DFT results

## Mg8CoGa2 (C2/m)
r2SCAN results
shortest Mg–Co distance: 2.69 angstrom
shortest Mg–Ga distance: 2.79 angstrom

## Am3 Fe1 O6 (Cmc2<sub>1</sub>, #36)
r2SCAN+U results
hole effective mass along the a axis: 1.6 m₀
hole effective mass along b: 3.8 m₀
c-axis hole effective mass: 4.3 m₀

## Sr2Pt3ZnSi4 (P-4m2)
r2SCAN results
L* value: 79
a* value: 3
yellowness (b*): 9
chroma C*: 9

## Mn1 O8 Pd1 Sr4 (Cmmm, #65)
r2SCAN+U results
magnetization M: 0.22 μB per atom